First-principles data

| Compound | Space group | Theory | Magnetization [T] | Spin polarization at the Fermi level [%] |
|---|---|---|---|---|
| As2K2Na | C2/c | r2SCAN+rVV10 | 0.076 | -97 |